Simulation summary

With r2SCAN, we obtain for a neutral Sc interstitial in CaSc2In9 in P4/mmm (24-atom cell, from the pure elements) an energy of formation of 1.76 eV. With HISS, we obtain for the (010) surface of Ga3In2N3As2 in Cm (7.2 Å slab) a computed direct band gap of 1.903 eV. Calculations on an ultrathin sheet of PtZrSSe3 in Cm (2L) with rVV10 (remark: doubtful) yield a CBM depth below vacuum of 5.02 eV. With r²SCAN+rVV10, we obtain for an ultrathin sheet of ordered MoS1.5Te0.5 in Pmc2_1 (1 monolayer) (remark: doubtful) a CBM depth below vacuum of 4.73 eV. Calculations on a (0001)-oriented film of Y2Mg4Ca3 (thickness: approx. 10 Å, indexing: ordered cell, substitution: Sr for outermost Ca) with r2SCAN yield a WF of 2.18 eV. Calculations on the (0001) surface of Ta in P63/mmc (5.0 Å film) with MS0 (remark: doubtful: it includes the strain energy of another functional's geometry) yield a surface energy per unit area of 3.50 J/m2. When Ta (Im-3m) is measured, the mean surface energy is 2.5 J/m² (solid at melting point). With r2SCAN, we obtain for Sn3GaPd2Sc6 in I4mm a density of electronic states g(E) within roughly 0.4 eV on either side of the Fermi level of 0.716 states/eV per atom and a formation energy referenced to the P4/mmm phases of Sc3PdGa2 and Sc3PdSn2 of 11.35 meV/atom. With r2SCAN, we obtain for ordered Mg0.4Cd0.6S0.2Se0.8 in Imm2 a lattice parameter along the a axis of 4.250 Å, a unit cell dimension b of 21.21 Å and a c-axis length of 6.008 Å. With r2SCAN, we obtain for the (11-20) surface of Zn2CdSe3 in P3m1 (4.1 Å slab) a computed band gap of 2.63 eV. With PBEsol, we obtain for the (110) surface of AlLa2Mg in P4/mmm (8.0 Å slab) a surface energy per unit area of 0.92 J/m2. With MACE-MPA-0 (machine-learned potential), we obtain for Ni3Pd4TiGe4 in P-42m a lowest q = 0 optical phonon frequency ν_opt (minus sign if imaginary) of 44.76 1/cm. Calculations on the (10-10) surface of Pb2MgSe3 in P-3m1 (3.6 Å slab) with WC yield a CBM depth below vacuum of 3.78 eV. Calculations on Tl3Cs2Br5 in C2/m with r2SCAN yield a volume of 42.1 Å3/atom. Calculations on a neutral copper antisite on the zirconium site (8-fold site) in Cu3RhZr4 in R-3m (32-site supercell) with HSE06 yield a density of electronic states g(E) within roughly 0.4 eV on either side of the Fermi level of 0.619 states/eV per atom. Calculations on the (110) surface of Pt5NiCu4 in P4/mmm (5.8 Å film) with r2SCAN yield an electron spin polarization in an energy window around EF of -31.05 % and a largest local magnetic moment (spin contribution) of 1.214 μB. With LDA, we obtain for a neutral Ni vacancy in Ir3NiSi2 in P-4m2 (24-atom cell) a density of electronic states g(E) within roughly 0.4 eV on either side of the Fermi level of 0.701 states/eV per atom. Calculations on Mn substituting for Ti in NiAs-type TiSe in P63/mmc (1 in 18) with HSE12s (remark: doubtful) yield a net spin magnetization integrated over the cell of 16.62 μB and a largest local magnetic moment (spin contribution) of 4.442 μB. Calculations on the (110) surface of AlInScY in F-43m (5.0 Å slab) with PBEsol yield a surface energy per unit area of 1.14 J/m2. Calculations on ordered AlAs0.2Sb0.8 in I-4 with HSE06 yield a computed widest DOS gap near the Fermi level EF of 1.824 eV and a computed E_LUMO − E_HOMO of 1.824 eV. With rev-vdW-DF2, we obtain for Sn substituting for Ge in CaGe2P2 in R-3m (1 in 14) (remark: doubtful: it includes the strain energy of another functional's geometry) a substitution energy E_sub of -0.09 eV. With HSE06+D3, we obtain for a neutral selenium antisite on the tin site (site 3 of 3) in Sn3ZrS5Se3 in P3m1 (36-site supercell) a computed widest DOS gap near the Fermi level EF of 1.566 eV and a computed E_LUMO − E_HOMO of 1.566 eV. With MS1, we obtain for La8Sb3As2S3 in C2/m a volume of 30.1 Å3/atom. With PBEsol, we obtain for ordered Hf0.5Ti0.5Ga2Al3 in I-42m a computed band gap of 0.00 eV. Calculations on the (110) surface of beta-Sr2GeN2 (9.7 Å slab) with GAM (remark: doubtful: it includes the strain energy of another functional's geometry) yield a surface energy per unit area of 0.62 J/m2. With PBEsol, we obtain for the (110) surface of MoTaHf2Si2 in Pmc2_1 (9.7 Å slab) a surface energy per unit area of 3.06 J/m2. Calculations on Zr3S3Se2Te in Cm with HSEsol yield a computed direct band gap of 0.701 eV. Calculations on a (010)-oriented film of InTi2Hf3 (film thickness ca. 13 Å, Miller indices {110} in the underlying tetragonal lattice, Al substitution at the outermost Ti positions) with PBEsol yield a WF of 4.02 eV. With HSE06, we obtain for a (100)-oriented film of ordered Cs0.6Rb0.4I (thickness ≈ 8 Å, indexed as {211} in the underlying cubic cell, K substituted for the outermost Cs) an ionisation energy of 5.71 eV. With HSE06, we obtain for the (110) surface of quaternary Heusler SnCoRhMn in F-43m (8.6 Å slab) a computed band gap of 0.00 eV. Calculations on AlZnRhIr in P-43m with BEEF-vdW yield a formation energy of -0.70 eV atom⁻¹. With rev-vdW-DF2, we obtain for a neutral molybdenum-site vacancy (site 1 of 2) in Mo3NbSe8 in P-6m2 (36 atoms per supercell, pure elements as reference) an energy of formation of 5.26 eV. With r²SCAN+rVV10, we obtain for Pt substituting for Pd in Ba2Pd6AuB in R-3m (1 in 24) a density of electronic states g(E) within roughly 0.4 eV on either side of the Fermi level of 0.246 states/eV per atom.